DFT results

With PBE, we obtain for hexagonal Rh3SrB2(10-10) surface [P6/mmm, no. 191] a work function of 2.69 eV.
With r2SCAN, we obtain for TiNiSi-type PtTiGe(101) surface a work function of 4.23 eV.